Simulation summary

We ran rev-vdW-DF2 on MoTaS4 [P-6m2] and found that its reflectivity at 589 nm is 35.01 %, its optical constant n at 589 nm is 3.803, its k (589 nm) is 0.581, its optical constant n at 193 nm is 2.050 and its k (193 nm) is 2.301.